First-principles data

r2SCAN meta-GGA gives La₂Ir₅Zn₅ (space group Pmmm) an interband ε2 (0.5 eV) of 58, an interband ε2 (0.75 eV) of 41, an interband ε2 (1 eV) of 38, an interband ε2 (1.25 eV) of 33, an interband ε2 (1.5 eV) of 31 and an interband ε2 (2 eV) of 18.
r2SCAN meta-GGA predicts that AgZn₇Al₄ (space group P3̄m1) has an interband ε2 (0.5 eV) of 143, an interband ε2 (0.75 eV) of 113, an interband ε2 (1 eV) of 112, an interband ε2 (1.25 eV) of 75, an interband ε2 (1.5 eV) of 47 and an interband ε2 (2 eV) of 20.
r2SCAN meta-GGA predicts that Zr₂PtGa (space group P2₁/m) has an interband ε2 (0.5 eV) of 68, an interband ε2 (0.75 eV) of 50, an interband ε2 (1 eV) of 33, an interband ε2 (1.25 eV) of 24, an interband ε2 (1.5 eV) of 23 and an interband ε2 (2 eV) of 18.
r2SCAN meta-GGA gives Mg₃Ag₄Al₂ (space group C2/m) an interband ε2 (3 eV) of 11 and an interband ε2 (5 eV) of 2.2.
r2SCAN meta-GGA gives ZrPd₈Cu₂ (space group C2/m) an interband ε2 (0.5 eV) of 63, an interband ε2 (0.75 eV) of 54, an interband ε2 (1 eV) of 52, an interband ε2 (1.25 eV) of 49, an interband ε2 (1.5 eV) of 39 and an interband ε2 (2 eV) of 25.
r²SCAN+rVV10 predicts that Ba₃InBi (space group C2/m) has an interband ε2 (0.5 eV) of 16, an interband ε2 (0.75 eV) of 14, an interband ε2 (1 eV) of 16, an interband ε2 (1.25 eV) of 15, an interband ε2 (1.5 eV) of 14 and an interband ε2 (2 eV) of 11.
r2SCAN meta-GGA gives La₂MgIn₅ (space group I4/mmm) an interband ε2 (0.5 eV) of 31, an interband ε2 (0.75 eV) of 26, an interband ε2 (1 eV) of 42, an interband ε2 (1.25 eV) of 62, an interband ε2 (1.5 eV) of 45 and an interband ε2 (2 eV) of 21.
r2SCAN meta-GGA gives WCo₂B₄ (space group Immm) an interband ε2 (0.5 eV) of 29, an interband ε2 (0.75 eV) of 35, an interband ε2 (1 eV) of 35, an interband ε2 (1.25 eV) of 31, an interband ε2 (1.5 eV) of 32 and an interband ε2 (2 eV) of 26.
r2SCAN meta-GGA predicts that Hf₂PdAu₆ (space group C2/m) has an interband ε2 (0.5 eV) of 59, an interband ε2 (0.75 eV) of 36, an interband ε2 (1 eV) of 34, an interband ε2 (1.25 eV) of 27, an interband ε2 (1.5 eV) of 23 and an interband ε2 (2 eV) of 19.
r²SCAN+rVV10 gives NaTeBr₄ (space group Cccm) an interband ε2 (0.5 eV) of 13, an interband ε2 (0.75 eV) of 2.7, an interband ε2 (1 eV) of 0.95, an interband ε2 (1.25 eV) of 0.36, an interband ε2 (1.5 eV) of 0.20 and an interband ε2 (2 eV) of 1.4.
r2SCAN meta-GGA predicts that AgNiTe (space group P4/nmm) has an interband ε2 (3 eV) of 13 and an interband ε2 (5 eV) of 12.
r2SCAN meta-GGA gives ZrFe₅B₂ (space group Immm) an interband ε2 (0.5 eV) of 76, an interband ε2 (0.75 eV) of 51, an interband ε2 (1 eV) of 43, an interband ε2 (1.25 eV) of 37, an interband ε2 (1.5 eV) of 31 and an interband ε2 (2 eV) of 25.
r2SCAN meta-GGA gives CrFeRh (space group I4mm) an interband ε2 (3 eV) of 20 and an interband ε2 (5 eV) of 8.2.
r2SCAN meta-GGA gives Ni2Au2In (space group P4/mbm) an interband ε2 (3 eV) of 17 and an interband ε2 (5 eV) of 6.9.
r2SCAN meta-GGA predicts that DyNiSi₂ (space group Cmcm) has an interband ε2 (3 eV) of 14 and an interband ε2 (5 eV) of 9.4.
r2SCAN meta-GGA predicts that Sc₂Pt₂In₃Ga (space group Cm) has an interband ε2 (0.5 eV) of 37, an interband ε2 (0.75 eV) of 28, an interband ε2 (1 eV) of 30, an interband ε2 (1.25 eV) of 30, an interband ε2 (1.5 eV) of 26 and an interband ε2 (2 eV) of 19.
r2SCAN meta-GGA predicts that Sr₃Pd₂Ga₃ (space group Cmcm) has an interband ε2 (3 eV) of 6.8 and an interband ε2 (5 eV) of 3.7.
r2SCAN meta-GGA gives BaZn₃ (space group P6₃/mmc) an interband ε2 (3 eV) of 11 and an interband ε2 (5 eV) of 5.4.
r2SCAN meta-GGA gives Ca₂Ir₄Ga₃Ge (space group P4̄m2) an interband ε2 (0.5 eV) of 68, an interband ε2 (0.75 eV) of 37, an interband ε2 (1 eV) of 26, an interband ε2 (1.25 eV) of 25, an interband ε2 (1.5 eV) of 29 and an interband ε2 (2 eV) of 24.
r2SCAN meta-GGA gives Au₂CuGa (space group P4/mmm) an interband ε2 (0.5 eV) of 56, an interband ε2 (0.75 eV) of 25, an interband ε2 (1 eV) of 13, an interband ε2 (1.25 eV) of 14, an interband ε2 (1.5 eV) of 17 and an interband ε2 (2 eV) of 13.
r2SCAN meta-GGA gives Ag₃Au (space group I4/mmm) an interband ε2 (0.5 eV) of 44, an interband ε2 (0.75 eV) of 33, an interband ε2 (1 eV) of 9.7, an interband ε2 (1.25 eV) of 4.5, an interband ε2 (1.5 eV) of 2.5 and an interband ε2 (2 eV) of 1.0.
r2SCAN meta-GGA predicts that BaAg2Zn4 (space group I4/mmm) has an interband ε2 (3 eV) of 12 and an interband ε2 (5 eV) of 3.1.
r2SCAN meta-GGA predicts that LaCu2AsN (space group Cmcm) has an interband ε2 (0.5 eV) of 32, an interband ε2 (0.75 eV) of 20, an interband ε2 (1 eV) of 15, an interband ε2 (1.25 eV) of 8.2, an interband ε2 (1.5 eV) of 5.3 and an interband ε2 (2 eV) of 9.4.
r²SCAN+rVV10 predicts that In₃TeSe₃ (space group R3̄) has an interband ε2 (0.5 eV) of 27, an interband ε2 (0.75 eV) of 24, an interband ε2 (1 eV) of 9.4, an interband ε2 (1.25 eV) of 4.3, an interband ε2 (1.5 eV) of 5.7 and an interband ε2 (2 eV) of 6.5.